Within r²SCAN-D4/SMD//B3LYP-D4, the In-O bond-breaking reaction in wet etching of In silicate (cluster model [In(OH)3-OSi(OH)3]⁻) by aqueous HCl (3 further explicit waters, etchant at 1 mol/L, its parts already together, a path on which the metal first binds the new group) (remark: this method missed its lab check; the change with temperature is unreliable; the metal has fewer neighbors than in many solids, so may react far more easily than its film; the metal may hold too few waters; ωB97M-V's barriers on metals are below measured ones; forms with a further bridge, which can be much lower, were left out) is found to have a log10 of the Eyring rate per bond in s⁻¹ (80 °C, 1 mol/L of preassociated etchant) of 9.9.
Within TASK on r²SCAN+rVV10 geometries, a shorted capacitor of polar (Pca21) HfO2 (111) between Ru(0001) electrodes (6 cation planes thick, hcp Ru strained to fit the film, abrupt single-domain model, polarization counted from cubic fluorite, with 1/2 O removed and 1/2 N added for each outermost cation at its top interface, polarized toward the top interface) (remark: not checked against measurements) is found to have a shift of the top interface's electron barrier from the stoichiometric interface's of -0.46 eV.
Within PBEsol on HSE06 geometries, Al-site Ru (Ru_Al) in α-alumina in R-3c (charge -2, spin 1/2, about C1 symmetry, nucleus: Al with 6 O at 1.75 to 2.02 Å, 3.53 Å from the atom with the most spin) (remark: this charge is never the stable one) is found to have a quadrupole coupling eQVzz/h of ²⁷Al of -8.47 MHz and a net spin on the atom (in its Voronoi cell) of 0.003 electrons.
Within optB88-vdW//rev-vdW-DF2, the reaction HfCp2Cl2* → HfCp2Cl* + Cl* on Hf/N-terminated HfN(100) (remark: this method puts whole depositions too far uphill) is found to have a reaction energy (each species adsorbed separately) of -1.09 eV.
Within hybrid DFT (HSE06), Pt on Zr's site in monoclinic ZrO2 in P21/c (charge -3, spin 1/2, about C1 symmetry, nucleus: Zr with 7 O at 2.08 to 2.31 Å and 1 Pt at 2.79 Å, 2.79 Å from the atom with the most spin) (remark: hardly checked against measurements for such a metal; this charge is never the stable one; the isotropic part is numerically unsure by about 3 MHz; the isotropic part lacks core polarization) is found to have a principal ⁹¹Zr hyperfine value (smallest in size) of 0.85 MHz, a principal ⁹¹Zr hyperfine value (middle in size) of 1.94 MHz and a principal ⁹¹Zr hyperfine value (largest in size) of 2.98 MHz.
Within hybrid DFT (HSE06), an O vacancy near the interface of HfO2 on Ge(001) (3.5 Å into the amorphous HfO2 from interface 2, the lower (001) face of Ge against HfO2, at a site bonded to 3 Hf) (remark: one site in one model) is found to have a net spin moment (charge state +2) of 0.00 μB and a shortest distance across the vacancy, Hf-Hf (charge state +2) of 3.82 Å.
A Zr atom (in C9H17N2Zr; bonded to 2 N and 5 C, and to O of the surface) of the adsorbed product of the step O-H* + ZrCp(NMe2)3 → O-Zr(C5H5)(NMe2)2* + HNMe2 on amorphous Ta2O5 with 4.7 OH groups/nm² (coverage 0.79 per nm²) was studied in HSE06 ΔSCF on r²SCAN+rVV10 geometries (remark: its lab check passed, but had no case like this; one small patch, and a learned potential made the glass; the surface is metastable, as it has a lower form; its calibration, in a metal, may not carry over; the product may have lower forms; less sure for a transition metal in a compound), where its core-level Zr 3d5/2 binding energy (from the vacuum level of the adsorbate-free surface, calibrated to one measured line) equals 185.57 eV.
the aqueous cleavage of the Si-Si bond of SiH3-SiH3 (a cluster model of silicon) by NH3 (3 further explicit waters, etchant at 1 mol/L, direct path with no adduct) was studied in LC-ωPBE-D3(BJ)/SMD//B3LYP-D4 (remark: this method missed its lab check; no saddle was found, so a constrained structure stands in for it), where its Gibbs energy of the second transition state relative to the separated reactants (Si-O forms, 25 °C) equals 154.1 kJ/mol.
Within r²SCAN on r²SCAN+rVV10 geometries, intact adsorbed NH3 on clean (10-10)-oriented GaN surface (coverage 1.01 per nm²) is found to have a shift of the vacuum level by the adsorbate (relative to the adsorbate-free surface) of -0.92 eV.
Within hybrid DFT (HSE06), Sn-site Tc (Tc_Sn) in rutile tin dioxide (charge +2, spin 1/2, about D2h symmetry, nucleus: O with 1 Tc at 1.93 Å and 2 Sn at 2.14 to 2.17 Å, 1.93 Å from the atom with the most spin, mean of 4 alike) is found to have a principal ¹⁷O hyperfine value (smallest in size) of 4.10 MHz, a principal ¹⁷O hyperfine value (middle in size) of 10.5 MHz, a principal ¹⁷O hyperfine value (largest in size) of -12.7 MHz and a core-polarization part of the isotropic ¹⁷O hyperfine coupling of 0.82 MHz.
Within RPBE, a threefold-coordinated Ga atom with one dangling bond and three N neighbours, near the interface between SiO2 and the polar faces of Al0.25Ga0.75N (0.6 Å into the Al0.25Ga0.75N from interface 1, the metal face, (0001), of Al0.25Ga0.75N against SiO2, total charge 0, reaction: Ga• + H2O → Ga-OH + H) (remark: one path at one site in one model; the released atom ends up bonded, not free; not checked against measurements) is found to have an energy of the initial state relative to the neutral dangling bond alone and H2O in the gas of -1.27 eV.
Within RPBE//rev-vdW-DF2, the reaction Ir(MeCp)(chd)* → Ir(chd)* + (MeCp)* on Ir(211) precovered with 7.7 CO per nm² (1.82 nm² cell, chd: 1,3-cyclohexadiene) (remark: it binds differently on the clean surface) is found to have an energy of the transition state less that on the clean surface, both relative to the gas of 4.88 eV.
Within ωB97M-V/SMD//B3LYP-D4, the third transition state in the aqueous cleavage of the Si-H bond of SiF3-H by NH2O⁻ (3 further explicit waters, etchant at 1 mol/L, associative path; at this point: H transfer) is found to have a Si-H Wiberg bond order (bond to the leaving group) of 0.78, an intrinsic atomic orbital charge on the central Si of 1.68 e and an intrinsic atomic orbital charge on the leaving H of -0.30 e.
Within DD-r²SCAN, Zn-site Sc (Sc_Zn) in zincblende zinc sulfide (net spin 0 μB at charge +1 and 1 μB at charge 0) (remark: such values missed their lab check) is found to have a vertical emission energy if radiative (electron capture at charge +1) of 0.33 eV, a vertical photoionization energy (electron release from charge 0) of 1.05 eV, a vertical emission energy if radiative (hole capture at charge 0) of 2.89 eV and a vertical photoionization energy (hole release from charge +1) of 3.61 eV.
Within ωB97M-V//r²SCAN+rVV10, the reaction Co(OH)* + Cl* → Co vacancy + CoCl(OH)(g) at a top Co atom (originally bonded to 5 Cl) on (10-14) CoCl2 (1.49 nm² cell) (remark: not checked against measurements) is found to have a desorption energy of the etch product of 3.63 eV.
the reaction SiH4* → SiH3* + H* on Si-terminated CoSi2(111) precovered with 0.7 iPr-dad per nm² (1.49 nm² cell, iPr-dad: 1,4-diisopropyl-1,4-diazabutadiene) was studied in harmonic transition-state theory on RPBE//rev-vdW-DF2 (remark: DFT didn't follow the whole path; the reactant is unbound in this method, so this means little), where its log10 of the forward rate constant in s⁻¹ (200 °C) equals 7.3, its log10 of the forward rate constant in s⁻¹ (300 °C) equals 8.1 and its log10 of the forward rate constant in s⁻¹ (400 °C) equals 8.7.
Within r²SCAN+rVV10, the band of the Mo-Cl stretch of Cl bonded to Mo (mixed with the Hf-O stretch of O bonded to Hf and Mo; one mode per cell) at the reacting site before the step O-H* + O-MoO2Cl* → (O)2MoO2* + HCl (earlier: MoO2Cl2 binds at O-H and loses Cl as HCl) on hydroxyl-terminated monoclinic HfO2(-111) with 2.3 terminal and 2.3 bridged OH per nm² (1.3 nm² cell) (remark: such values missed their lab check in r2SCAN+rVV10; other bonds also changed, which the equation doesn't show) is found to have a harmonic wavenumber of 409 cm-1 and a harmonic wavenumber with D in place of H of 408 cm-1.
Within HSE06 on r²SCAN geometries, a Ga atom (bonded to 4 O at 1.80 to 1.91 Å) (the highest in coupling of 3 such) in non-crystalline In-Ga oxide of metal composition In:Ga = 1:2 (defect-free, quenched sample 7) (remark: such values missed their lab check; a learned potential made the glass) is found to have a quadrupole coupling C_Q of ⁷¹Ga of 16.9 MHz.
Within DFT (r2SCAN), Mn_Ru at the RuAl(110)//Ti(0001) CSL interface (substituting on the most open Ru site, one solute atom per 1.26 nm², matched at 10:18 surface cells, rotated by 5.3°, Ti strained by -2.2% and -4.2%) (remark: not checked against measurements; an idealized interface, with no sites tried inside the Ti) is found to have a segregation energy from a substitutional site in bulk RuAl (negative if bound) of 0.66 eV.
a Si vacancy near the interface of HfO2 on Si(001) (0.3 Å into the Si from interface 2, the lower (001) face of Si against HfO2, at a site bonded to 2 O + 2 Si) was studied in hybrid DFT (HSE06) (remark: one site in one model; one charge is only metastable; includes a wider rearrangement of the stack; this method missed its lab check; includes rebonding), where its vertical level above valence band of Si (charge -1 to 0) equals 0.77 eV, its relaxation energy after the vertical transition (charge -1 to 0) equals 0.54 eV and its mass-weighted displacement ΔQ between the charge states (0/-1) equals 20.7 amu^½ Å.
A Zn atom (neighbours O at 1.97, 1.99 and 2.03 Å; H at 1.56 Å; nearest metal Zn at 2.90 Å; 1.56 Å from the defect) at interstitial H (charge -1; as H on metal; nearest metals Zn at 1.6 Å, Ga at 2.6 Å, Zn at 2.7 Å, Zn at 3.0 Å and Ga at 3.0 Å) in non-crystalline Ga-Zn oxide of metal composition Ga:Zn = 1:5 was studied in HSE06 ΔSCF on r²SCAN geometries (remark: not checked against measurements; a learned potential made the glass; usually not the lowest form at this charge; includes a lasting rearrangement of the glass; without the cell's charged background, about 0.2 eV higher per unit of positive charge), where its core-level Zn 2p binding-energy shift (relative to its element's mean in the defect-free film) equals -0.05 eV.
Within HSE06 ΔSCF on r²SCAN+rVV10 geometries, an O atom (in a molecule with no bond to the surface; bonded to H and C; donating an H bond to O) of intact adsorbed tBuCOOH on α-cristobalite SiO2 (101) with a trimethylsiloxy grafting density of 2.4 nm⁻² and a surface OH density of 2.4 nm⁻² (coverage 0.61 per nm²) (remark: not checked against measurements; one of several forms of this termination; at best metastable, as a reacted form is lower) is found to have a core-level O 1s binding-energy shift (relative to O bonded to H and C in gaseous tBuCOOH) of -1.36 eV.
Within RPBE, F diffusion along the coincidence interface of Rh(111) with TiN(001) (matched at 16:11 surface cells, rotated by 4.3°, TiN strained by 2.4% and -0.8%) (remark: the same calculation in r2SCAN missed its lab check; an idealized interface) is found to have an activation energy including any defect formation (along [-101]) of 2.11 eV, an activation energy including any defect formation (along [1-21]) of 2.11 eV, an activation energy in the easiest direction minus the bulk's of -0.22 eV and an activation energy in the easiest direction minus the bulk's, plus the segregation energy of -2.64 eV.
Within RPBE, diffusion of the pair of substitutional O and a vacancy on N sites along the (11-22) twin boundary in WC-type TaN (remark: not checked against measurements) is found to have a migration barrier (along [1-100]) of 2.42 eV, a migration barrier (along [11-2-3]) of 2.31 eV, a migration barrier in the easiest direction minus the bulk's of -1.21 eV and a migration barrier in the easiest direction minus the bulk's, plus the segregation energy of -3.48 eV.